DFT results

Mg2Ti5N8 (C2/m, #12); r2SCAN; magnetic moment per atom 0.00 Bohr magnetons per atom